With HSE06, we obtain for a nitrogen atom occupying an oxygen lattice site (site 4 of 8) in monoclinic Ca$_3$LaTi$_4$O$_{12}$ in Pm (1 in 24) a ΔE$_{sub}$ of 2.84 eV.